Simulation summary

r²SCAN run on Sn7Nb10 (P-31m), lattice parameters set to Nb10Pb7 values finished: elastic constant C33 = 101.8 GPa, elastic constant C44 = 50.86 GPa, Poisson's ratio (Hill) = 0.278, aggregate compressional wave velocity V_P = 4.317 km s⁻¹, aggregate shear-wave velocity V_S = 2.395 km s⁻¹, elastic Debye temperature θ_D = 287.0 K
MACE-MPA-0 (machine-learned potential) run on Al4Ga3N3As4 (Imm2) (remark: doubtful: it relaxed to a cell whose proportions differ from the given one's by over 8%) finished: elastic Debye temperature θ_D = 327.3 K
PET-OMat-S (machine-learned potential) run on Mn3Pd4In (I4/mmm), at 4 GPa (remark: not the ground state) finished: average volume per atom = 15.3 A^3/atom
PET-MAD-S 1.6+D3(BJ) (machine-learned potential) run on C8H7ClO2Ru (P-1), +1% biaxial strain in the (001) plane finished: average volume per atom = 11.6 A^3/atom
DFT-LDA run on AgBC4As4 (P-43m) finished: average volume per atom = 29.5 A^3/atom
r2SCAN+D4 run on C14H12N2S4 (P-1), at 2 GPa finished: average volume per atom = 10.0 A^3/atom
r²SCAN run on Sc6BC (P2/m), +0.8% isotropic strain within the (001) plane finished: maximum first-shell bond length around boron = 2.410 Å, ε_⊥ (normal to the (001) plane) = -0.327 %
GGA-PBEsol run on Cs2ThCl6 (Fm-3m) finished: modulus of rigidity (Hill average) = 4.58 GPa, polycrystalline Young's modulus (Hill) = 11.85 GPa, elastic constant C11 = 14.59 GPa, elastic constant C12 = 6.97 GPa, elastic constant C44 = 5.19 GPa
GGA-PBEsol run on Al4CoCdO8 (F-43m) finished: largest on-site spin moment = 2.445 μB, Poisson's ratio (Hill) = 0.327, aggregate compressional wave velocity V_P = 7.826 km s⁻¹, aggregate shear-wave velocity V_S = 3.965 km s⁻¹, elastic Debye temperature θ_D = 614.2 K
SCAN run on A15 PdV3 (remark: doubtful) finished: near-Fermi-level density of states (DOS, window half-width ≈ 0.2 eV) = 1.475 states/eV per atom
HSE run on GaZnNO (Pca2_1) finished: calculated band gap = 2.67 eV
r²SCAN run on RbLiZnTe2 (I-4m2), on the lattice of KLiZnTe2 finished: elastic constant C33 = 44.32 GPa, elastic constant C44 = 13.88 GPa, Poisson's ratio (Hill) = 0.264, aggregate compressional wave velocity V_P = 3.221 km s⁻¹, aggregate shear-wave velocity V_S = 1.824 km s⁻¹, elastic Debye temperature θ_D = 197.6 K